Computed values

Calculations on the reaction O-H* + O-InMe(dmp)* → (O)2In(dmp)* + CH4 (later ligand exchange; following O-H* + InMe2(dmp) → O-InMe(dmp)* + CH4; the grafted In is bonded to one O and one OH of the surface; dmp = 3-dimethylaminopropyl) on hydroxylated bixbyite In2O3(111), with 3.4 bridging OH per nm² (1.78 nm² cell) with r2SCAN+rVV10 (remark: may be largely strain) yield a bond distance of the new In-O bond in the product state of 2.10 Å.